DFT results

compound	symmetry	method	result
Hf6N2O	P-31m	vdW-DF3-opt1	density of states within about 0.4 eV of the Fermi energy 0.656 states/eV per atom
Ta2WB6	R-3m, no. 166	MS-PBEl	density of states within about 0.4 eV of the Fermi energy 0.343 states/eV per atom; energy of mixing ΔE_mix (reference states: TaB2 and WB2, both in space group P6/mmm) -0.417 meV/atom